First-principles data

CdPbSTe [R3m, no. 160] (at 1 gigapascals) was studied in DFT (r2SCAN), where its theoretical energy band gap equals 0.39 eV.
O6PbTeZn [P312, no. 149] was studied in DFT (r2SCAN), where its volume equals 12.0 Å³/atom.
Cu4La4O4SSe3 [P4mm, no. 99] (-0.8% strain applied along the [110] axis) was studied in PET-MAD-S 1.6 (machine-learned potential), where its volume equals 17.7 Å³/atom.
Within vdW-DF-C09, O6PbSrVZr [F-43m, no. 216] is found to have a density of states within about 0.2 eV of the Fermi energy of 0.327 states/eV per atom, a DOS spin polarization near E_F of 92.09 % and a largest local magnetic moment (spin contribution) of 0.881 μ_B.
Au2CuNiSn2 [Immm, no. 71] was studied in PET-OMat-S (machine-learned potential), where its volume equals 18.2 Å³/atom.
pyrite N2Pt ((111) in-plane biaxial strain of -0.5%) was studied in DFT (LDA), where its reciprocal of the direction-averaged inverse hole effective mass equals 0.278 mₑ, its ΔE vs. the undeformed cell equals 0.882 meV atom⁻¹ and its avg. in-plane stress (+ = tension) equals -2.871 GPa.
As2BaCaSn [Cmc21, no. 36] was studied in DFT-PBEsol, where its volume equals 29.4 Å³/atom.
Cl4I2K2Se [I4/mmm, no. 139] was studied in DD-RSH-CAM, where its theoretical energy band gap equals 2.62 eV.
Within DFT (r2SCAN), In2Ta3Zr3 [I4mm, no. 107] is found to have a B_0 of 125 GPa.
Within DFT (LDA), RbSrRhF6 [F-43m] is found to have a lowest optical-branch frequency at the BZ center (negative for an imaginary mode) of -77.31 cm-1.
HfMoO8TiZr [P222, no. 16] (-0.8% strain applied along the [010] axis) was studied in DFT-PBEsol, where its volume equals 10.4 Å³/atom.
CdSnMg2O4 [Pmm2] was studied in DFT (r2SCAN), where its volume equals 17.1 Å³/atom.